DFT results

DFT (PBEsol) gives the band of the O-H stretch of hydrogen-bonded OH bonded to Si (one mode per cell) at the reacting site after the step O-H* + HfCl4 → O-HfCl3* + HCl on α-cristobalite SiO2(101) with a single-silanol density of 4.9 nm⁻² (simulation cell of 1.6 nm²) (remark: the product may have lower forms) a mean length of the bonds involved in the stretch of 0.985 Å.